pristine TiN(100), reaction [C4H7O]* + Mo(cht)(CO)3 → [C4H7O]Mo(cht)(CO)2* + CO (Mo(cht)(CO)3 = tricarbonyl(cycloheptatriene)molybdenum) at a full inhibitor layer of butanal (bound by butanal → C4H7O* + ½ H2; 5.6 per nm²), less one molecule per cell,, surface cell area 1.78 nm² by optB88-vdW//r2SCAN+rVV10 (remark: not checked against measurements; a spectator ligand has slipped on or left its metal; from a constrained structure, not a true saddle) → apparent barrier (transition state vs. separated reactants) 1.12 eV, activation barrier relative to the adsorbed state 1.95 eV
amorphous SiO₂ surface with an OH density of 4.1 nm⁻², reaction O-H* + Hf(NMe2)4 → O-Hf(NMe2)3* + HNMe2 (Hf(NMe2)4 = tetrakis(dimethylamido)hafnium) at a full inhibitor layer of butyl(dimethylamino)dimethylsilane (bound by SiMe2(nBu)(NMe2) + H* → SiC6H15* + C2H7N; 2.1 per nm²), surface cell area 1.45 nm² by HSE06-D3(BJ)//r2SCAN+rVV10 (remark: not checked against measurements; from a constrained structure, not a true saddle; one patch of a glass that a learned potential made; the slab has a lower form; the true top may be higher) → apparent barrier (transition state vs. separated reactants) 0.22 eV, activation barrier relative to the adsorbed state 1.13 eV
hydroxylated monoclinic ZrO2(-111), with 4.5 bridging OH per nm², reaction O-[C4H12NSi]* + Zr(NMe2)4 → O-Zr(NMe2)3* + [C4H12NSi]NMe2* (Zr(NMe2)4 = tetrakis(dimethylamido)zirconium) at a full inhibitor layer of bis(dimethylamino)dimethylsilane (bound by SiMe2(NMe2)2 + H* → SiC4H12N* + C2H7N; 2.3 per nm²), 1.33 nm² cell by r2SCAN+rVV10 (remark: not checked against measurements; from a constrained structure, not a true saddle; the reference layer relaxed to a lower form) → apparent barrier (transition state vs. separated reactants) 3.19 eV, activation barrier relative to the adsorbed state 3.82 eV
bare Ru(0001) surface, reaction [C2H3O2]* + MoO2Cl2 → Cl* + [C2H3O2]MoO2Cl* at a full inhibitor layer of acetic acid (bound by AcOH → C2H3O2* + ½ H2; 7.6 per nm²), surface cell area 1.57 nm² by r2SCAN+rVV10 (remark: not checked against measurements; a lower path may exist; an unconfirmed saddle) → apparent barrier (transition state vs. separated reactants) 0.80 eV
amorphous Ta2O5 with 4.7 OH per nm², reaction [C2H3O2]* + MoO2Cl2 → Cl* + [C2H3O2]MoO2Cl* at a full inhibitor layer of acetic acid (bound by AcOH + OH* → C2H3O2* + H2O; 3.9 per nm²), less one molecule per cell,, 1.27 nm² cell by ωB97M-V//r2SCAN+rVV10 (remark: not checked against measurements; one patch of a glass that a learned potential made; the slab has a lower form) → apparent barrier (transition state vs. separated reactants) -1.14 eV, activation barrier relative to the adsorbed state 0.67 eV
H-passivated Si(100)-2×1 with each dimer atom bonded to one H, reaction Si-H* + MoCl5 → Si-MoCl4* + HCl at a full inhibitor layer of butylphosphonic acid (bound by BuPO3H2 + H* → PC4H10O3* + H2; 5.1 per nm²), less one molecule per cell,, surface cell area 1.18 nm² by rev-vdW-DF2//r2SCAN+rVV10 (remark: not checked against measurements; a higher saddle may lie on the way; an unconfirmed saddle) → apparent barrier (transition state vs. separated reactants) 2.37 eV, activation barrier relative to the adsorbed state 3.01 eV, transition-state destabilization by the inhibitor (positive if raised), inhibited minus uninhibited surface at their respective best sites 2.35 eV
amorphous Al₂O₃ surface with an OH density of 7.2 nm⁻², reaction O-H* + MoO2Cl2 → O-MoO2Cl* + HCl at a full inhibitor layer of isopropanol (bound by iPrOH + OH* → C3H7O* + H2O; 3.6 per nm²), surface cell area 1.11 nm² by HSE06-D3(BJ)//r2SCAN+rVV10 (remark: not checked against measurements; one patch of a glass that a learned potential made; the slab has a lower form) → apparent barrier (transition state vs. separated reactants) 0.07 eV, activation barrier relative to the adsorbed state 0.65 eV, final-state energy with products adsorbed, relative to reactants at infinite separation -0.07 eV, ΔE, separated reactants → separated products -0.01 eV
bare W(110), reaction Ru(tmm)(CO)3 → Ru(tmm)(CO)2* + CO* (Ru(tmm)(CO)3 = tricarbonyl(trimethylenemethane)ruthenium) at a full inhibitor layer of butanethiol (bound by BuSH → C4H9* + S* + ½ H2; 2.7 per nm²), less one molecule per cell,, 1.48 nm² cell by rev-vdW-DF2//r2SCAN+rVV10 (remark: not checked against measurements; an unconfirmed saddle; the inhibitors move aside, over an unknown barrier) → apparent barrier (transition state vs. separated reactants) -2.56 eV, activation barrier relative to the adsorbed state 0.95 eV, transition-state destabilization by the inhibitor (positive if raised), inhibited minus uninhibited surface at their respective best sites 2.36 eV